| Crystal | System | Functional | Shortest Al-Ir contact [Å] | net atomic charge of the Al solute from Bader analysis [e] | Grain boundary expansion relative to the clean boundary, measured along the boundary normal [Å] |
|---|---|---|---|---|---|
| Al at the Σ9 (221)[1-10] symmetric tilt boundary in face-centred cubic Ir | taking the place of iridium atoms, 1.13 solute atoms per square nanometre | r²SCAN | 2.62 | 2.32 | -0.01 |